| Compound | Space group | Functional | Energy of formation [eV per atom] |
|---|---|---|---|
| ordered PbZr0.75Ti0.25O3 | I4mm | r2SCAN | -2.65 |